Computed values

| formula | symmetry | system | theory | remark | DOS near EF (about ±0.4 eV) [states/eV per atom] |
|---|---|---|---|---|---|
| B11 TiAu | P4/nmm | Re substituting for Au, 1 in 16 | DFT (PBEsol) | doubtful: the average over energy may be far from the value at the Fermi level itself, and can even change the other way | 0.689 |
| Hf10In3Sb3 | P-62m, #189 | - | DFT (LDA) | - | 0.665 |
| SrPdAuSi2 | I-4m2, #119 | indium replacing silicon, substitution level 1/10 | hybrid DFT (HSE06) | - | 0.343 |
| 1T-NbS2 | P-3m1, #164 | germanium replacing niobium, substitution level 1/9 | optB88-vdW | - | 0.477 |